- monoclinic Ti<sub>10</sub>ZnSb<sub>5</sub> (C2), neutral missing Ti atom (15-fold site), 32-site supercell: HSE06 hybrid DFT (remark: doubtful: the average over energy may be far from the value at the Fermi level itself, and can even change the other way) density of states within about 0.4 eV of the Fermi energy 0.581 states/eV per atom
- (110) tetragonal Sc<sub>5</sub>IrNi<sub>4</sub> surface (P4/mmm), 6.6-Å-thick slab: DFT (PBEsol) calculated band-gap energy 0.00 eV
- monoclinic SrCaYAgSe<sub>4</sub> (P2/m): vdW-DF E<sub>form</sub> -1.77 eV/atom
- (100) orthorhombic La<sub>2</sub>Ir<sub>2</sub>Ni surface (Immm), 4.3-Å-thick slab: r2SCAN meta-GGA density of states within about 0.2 eV of the Fermi energy 0.888 states/eV per atom